Computed values

Task: estimate the revPBE result for a neutral selenium monovacancy (VSe) in a sheet of GeSe (36-atom cell).
Answer: electron affinity (EA) 3.54 eV

Q: What does PBE give for PbSiGe2 (R3m)?
A: The DOS within ~0.4 eV of E_F is 0.182 states/eV per atom.